First-principles data

* ordered PbZr0.5Ti0.5O3 [I4mm]: GLLB-SC hole mass (harmonic mean over directions) 0.642 m_e
* BiOBr [Pnma]: rVV10 hole mass (harmonic mean over directions) 1.226 m_e
* ordered SnS1.5Se0.5 [Pm], under biaxial strain of +3% in the (100) plane: r²SCAN+rVV10 hole mass (harmonic mean over directions) 0.467 m_e, energy relative to the unstrained cell 18.99 meV/atom, mean in-plane stress, positive in tension 4.075 GPa
* NaInO2 [R-3m], +2% uniaxial strain along [11-20], other dimensions held: DFT (PBEsol) (remark: doubtful) hole mass (harmonic mean over directions) 1.635 m_e
* Ba2TiPbO6 [Amm2], under biaxial strain of +3% in the (001) plane: TPSS hole mass (harmonic mean over directions) 1.285 m_e
* Ca4PSbO [I4mm], under biaxial strain of -0.8% in the (001) plane: DFT (PBEsol) hole mass (harmonic mean over directions) 0.332 m_e, energy relative to the unstrained cell 1.261 meV/atom, mean in-plane stress, positive in tension -1.099 GPa
* Rb2KFeF6 [Fm-3m]: DFT (PBEsol) (remark: doubtful) hole mass (harmonic mean over directions) 3.258 m_e
* La2Zr2O7 [Fd-3m], +1.5% uniaxial strain along [001]: DFT (PBE) (remark: doubtful) hole mass (harmonic mean over directions) 0.819 m_e
* Sc2GeSiO7 [Cm]: DFT (PBE) (remark: doubtful) hole mass (harmonic mean over directions) 3.010 m_e
* FeOCl-type TiNBr, ε_biax = +1.5% in the (001) plane, all other strains zero: DFT-LDA hole mass (harmonic mean over directions) 0.205 m_e, energy relative to the unstrained cell 6.300 meV/atom, mean in-plane stress, positive in tension 3.854 GPa
* 3R β-CuCNS [R3m]: PBE+D3 hole mass (harmonic mean over directions) 0.674 m_e
* ordered Zr0.5Ti0.5O2 [Cmmm], under biaxial strain of -0.5% in the (001) plane: vdW-DF-C09 hole mass (harmonic mean over directions) 1.868 m_e
* Sc2GeSb2Se7 [P-3m1]: DFT (PBEsol) hole mass (harmonic mean over directions) 0.715 m_e
* ordered Hf0.5Zr0.5O2 [Pmmn], under biaxial strain of +0.75% in the (001) plane: r2SCAN meta-GGA (remark: doubtful) hole mass (harmonic mean over directions) 1.489 m_e
* ordered SrZr0.5Ti0.5O3 [P4/mmm]: DFT (PBE) (remark: doubtful) hole mass (harmonic mean over directions) 1.264 m_e
* ordered Al0.2Ga0.8As [I-4]: DFT (PBEsol) hole mass (harmonic mean over directions) 0.107 m_e, shear modulus (Hill average) 42.35 GPa, Young's modulus (Hill average) 105.7 GPa, Poisson's ratio (Hill average) 0.248, Vickers hardness (empirical estimate) 6.395 GPa